Computed values

Interstitial Au in monoclinic HfO2 in P21/c was studied in r²SCAN with HSE06 band edges (remark: a lower state may be missing; spin-orbit coupling matters here, and is left out; less sure for a partly filled d or f shell; the carriers may be the host's own; a charge may not be stable; the host's gap may be too narrow), where its (2+/+) double donor level above the valence band equals 2.08 eV and its (2+/+) double donor level below the conduction band equals 3.60 eV. Within a mean-field microkinetic model on optB88-vdW//rev-vdW-DF2 (worse than guessing on published processes), thermal ALD of NiSi2 on Si-terminated NiSi2(111) from NiCp2, then SiCl4, then H2 (doses: 10 Pa for 2 s then 100 Pa for 10 s then 100 Pa for 10 s, with 5 s purges) (remark: this model missed its lab check; growth from the precursor alone may be false; the model has no sink for the precursor's carbon, so any that stays limits growth; saturation is unsure, as dense layers rebuild the surface; no growth of NiSi2, with solid SiC favoured; that may be false, as this functional puts deposition too far uphill; not yet steady) is found to have a net Ni deposition per ALD cycle at 200 °C of 0.015 atoms/nm² and a net Si deposition per ALD cycle at 200 °C of 0.013 atoms/nm². An O atom (bonded to 2 In, 1 Ga and 1 Zn at 1.83 to 2.63 Å) in InGaZnO4 in a low-density amorphous state at 5.24 g/cm³ (quenched sample no. 2, free of defects) was studied in r2SCAN (remark: such values missed their lab check; a learned potential made the glass), where its ¹⁷O C_Q equals 4.22 MHz and its asymmetry parameter η of the electric field gradient tensor equals 0.04. the reaction CH3CO* → CH3C* + O* on Ru(0001) was studied in r²SCAN+rVV10//rev-vdW-DF2 (remark: not checked against measurements), where its energy of reaction with all species adsorbed separately equals -1.37 eV. Within r²SCAN+SOC, Ta5B6 in Cmmm (r2SCAN structure, axes a < c < b) is found to have a Sharvin conductance per unit area through the (111) plane of 0.549 ×10¹⁵ S/m². Within rev-vdW-DF2, the surface reaction CH2CH2OH_ads → CH2CHOH_ads + H_ads on single-crystal Ir(111) (remark: this method missed its lab check) is found to have an activation barrier relative to the adsorbed reactant of 0.60 eV. Interstitial Si in monoclinic ZrO2 in P21/c was studied in HSE06 (remark: a lower state may be missing; the host's gap may be too narrow; this method missed its lab check), where its (4+/2+) transition level above the valence band equals 3.47 eV, its (4+/2+) transition level below the conduction band equals 1.80 eV, its (2+/0) transition level above the valence band equals 4.57 eV and its (2+/0) transition level below the conduction band equals 0.69 eV. Within r2SCAN, an O atom (bonded to 2 In, 1 Ga and 1 Zn; 2.88 Å from the defect) at interstitial H (charge -1; as H on metal; nearest metals In at 1.8 Å, Ga at 2.6 Å, Zn at 2.7 Å, Zn at 2.7 Å and In at 2.7 Å) in amorphous In-Ga-Zn oxide (In:Ga:Zn = 2:1:1) (remark: such values missed their lab check; a learned potential made the glass; usually not the lowest form at this charge; includes a lasting rearrangement of the glass; the sign means little, as η is near 1) is found to have a ¹⁷O C_Q of 2.86 MHz and an asymmetry parameter η of the electric field gradient tensor of 1. Within RPBE//r²SCAN+rVV10, the etch step (*O)Si(OH)3 + H2O(g) → *OH + Si(OH)4(g) (H2O breaking the last Si-O back bond; once the site has reacted with 1 H2O) on α-quartz SiO2(0001) with 9.7 geminal silanols per nm² (1.44 nm² cell) (remark: r2SCAN+rVV10 missed its lab check on barriers; a better way to the gas may need less; a higher saddle may lie on the way) is found to have an overall activation barrier including desorption (largest uphill energy difference from any state to a later one) of 1.60 eV. Within PBEsol ΔSCF on r²SCAN+rVV10 geometries, an F atom (bonded to Si of the surface; one of 2 alike) of reacted F2 (split into 2 × F (on Si)) on clean CoSi2(111) with the surface stacking sequence Si/Co/Si (adsorbed at a surface density of 0.91 × 10¹⁴ per cm²) (remark: not checked against measurements; other products may be lower) is found to have a ΔBE(F 1s) relative to F-bonded F in F2 gas, after adding the adsorbate-free surface work function Φ of -6.80 eV. Within rev-vdW-DF2 on r²SCAN+rVV10 geometries, the reaction Si-O + NH3 → Si-NH2 + H-O of one molecule with one Si-O bond in amorphous silicon oxycarbide with 9% C and no H (modelled as Si42C10O64) (at one 1.61 Å bond picked as typical, with the attacked Si bonded to 4 O, and the leaving O to 2 Si at an angle of 129° to the bond) (remark: not checked against measurements; the glass is a bond-switching model) is found to have an insertion energy of the intact molecule from the gas phase to a site beside the bond in the empty glass of -0.40 eV. Within r2SCAN, an In atom (bonded to 5 O; 3.39 Å from the defect) at interstitial H (charge +1; as a hydroxyl; nearest metals In at 2.5 Å, In at 2.7 Å, Ga at 2.7 Å, In at 2.8 Å and In at 2.9 Å) in amorphous multicomponent oxide with In, Ga and Zn cations in a mole ratio of 10:1:1 (remark: not checked against measurements; a learned potential made the glass; includes a lasting rearrangement of the glass; without the cell's charged background, about 0.2 eV higher per unit of positive charge; with the core hole its sign may differ) is found to have an initial-state In 1s core-level shift (CLS) from the mean In binding energy in the defect-free film of 0.46 eV and an initial-state In 1s core-level shift (CLS) from the same atom's binding energy in the pristine structure of 0.34 eV. A free-standing 0.55 nm diameter [110] nanowire of CoSi in P213 (14-atom Co7Si7 repeat unit, axial transport at 300 K) was studied in PBEsol on rescaled r²SCAN geometries (remark: not checked against measurements; partly reconstructed from the ideal cut; very sensitive to the Fermi level), where its ballistic conductance Gb equals 1.33 G₀, its ballistic Landauer conductance per cross-sectional area G/A equals 0.434 ×10¹⁵ S/m², its ratio of ballistic conductance per cross-sectional area to that of the bulk equals 5.70, its bulk-normalized conductivity (CRTA, same τ as bulk) equals 6.76 and its ratio of majority-spin to total ballistic conductance equals 44 %. SiClI3* ⟶ SiClI2* + I* at the Ni-terminated (100) facet of δ-phase Ni2Si (lattice constants b < a < c) was studied in rev-vdW-DF2 (remark: not checked against measurements; a bond is so stretched that an adsorbate may be little more than its pieces), where its energy of reaction with all species adsorbed separately equals -2.20 eV. The Cu interstitial in α-GeTe was studied in r²SCAN+rVV10, where its net atomic charge of Cu from Bader analysis, defect charge state +1 equals 0.14 e. Within RPBE on rescaled PBEsol geometries, cleavage through a sheet of Ga on Co sites in the (0001) plane of Co in P63/mmc (4.78 Ga atoms/nm² (1 per 4 primitive surface cells), charge-neutral supercell, cleaved between atomic layers 1.98 Å apart) (remark: not checked against measurements) is found to have a relaxed work of separation W_sep (both surfaces combined) of 3.11 J m⁻². Within PBEsol, Ta-vacancy-assisted migration of Ta-site W in bcc Ta (path: the lowest for long-range travel) is found to have a barrier height for migration of 1.45 eV. Within r2SCAN, polar Pca2₁ Hf0.5Zr0.5O2 containing Ca on 6.25% of cation sites together with compensating O-site vacancies on 3.12% of O sites ((001) film, in-plane biaxial strain -2%, a single quasi-random Hf15Zr15Ca2O62 configuration) (remark: not checked against measurements) is found to have a tr(ε^S)/3 (static, relative) of 22.2, a through-thickness static dielectric constant at fixed strain of 25.5, a mean high-frequency relative permittivity of 4.75, an ε11^S (static, a = long axis) of 19.2, a constant-strain static dielectric constant, b-axis component of 21.8 and an εc at fixed strain (static, polar axis) of 25.5. A surface N atom (bonded to H and 2 Si, and to Al of the adsorbate; donating an H bond to N; 1.0 Å below the adsorbate-free surface's top heavy atom) beside intact adsorbed AlCl3 on NH2/NH-terminated a-Si3N4 (4.3 NH2 nm⁻², 4.3 NH nm⁻²) (adsorbed at a surface density of 0.86 × 10¹⁴ per cm²) was studied in r²SCAN ΔSCF on r²SCAN+rVV10 geometries (remark: its lab check passed, but had no case like this; one small patch, and a learned potential made the glass; the surface is metastable, as it has a lower form), where its N 1s BE (vs. E_vac of the adsorbate-free surface, one-point calibration to experiment) equals 402.45 eV, its binding energy offset of the nitrogen 1s photoemission peak from the substrate's own peak equals 1.43 eV, its initial-state term of ΔEB(N 1s) relative to the substrate line equals 1.23 eV and its final-state contribution to the N 1s core-level shift relative to the substrate peak equals 0.20 eV. splitting of chemisorbed HCO into adsorbed CO and a hydrogen adatom on Si-terminated MoSi2(112) with the tetragonal structure was studied in optB88-vdW//rev-vdW-DF2 (remark: not checked against measurements), where its energy of reaction with all species adsorbed separately equals 0.13 eV. Within rev-vdW-DF2, BH2F adsorbed on Mo(111) is found to have a shortest interfacial B–Mo bond, adsorbate B to surface Mo of 2.38 Å, a shortest interfacial H–Mo bond, adsorbate H to surface Mo of 1.92 Å, a shortest interfacial F–Mo bond, adsorbate F to surface Mo of 2.22 Å, a d_B–H of the adsorbed species of 1.31 Å and a d_B–F of the adsorbed species of 1.53 Å. Within LAK ΔSCF on r²SCAN geometries, an O atom (neighbours Zn at 2.05 Å (which has 4 O), In at 2.09 Å (6 O), In at 2.09 Å (6 O), In at 2.19 Å (6 O)) in amorphous In-Zn oxide (In:Zn = 5:1) (defect-free, quenched sample 2) (remark: not checked against measurements; a learned potential made the glass) is found to have an O 1s BE shift vs. mean O BE of the defect-free film of 0.04 eV. B_Si at the (101) twin boundary in C54 TiSi2 (A = 0.80 nm² per solute, unit cell set with c > b > a) was studied in PBEsol (remark: not checked against measurements), where its Rice-Wang embrittlement energy per solute atom, signed negative for embrittlers and positive for cohesion enhancers, solute at its lowest-energy site on either fracture surface equals -0.54 eV. Within PBEsol (partly with r²SCAN force constants) + T-matrix and Boltzmann transport, H incorporated on the As sublattice in zinc blende AlAs (1E20 defects/cm3 of charge +2, H relaxes away from the ideal site, phonon scattering by carriers not included) (remark: the same calculation in r2SCAN missed its lab check on dopants that give free carriers) is found to have a phonon thermal conductivity at 300 K with the defect's mass mismatch but unchanged force constants of 44.9 W/m·K.